With DFT-PBE, we obtain for Heusler LiAg₂In [Fm3̄m] (-1% uniaxial strain along [111]) a calculated E_gap of 0.00 eV.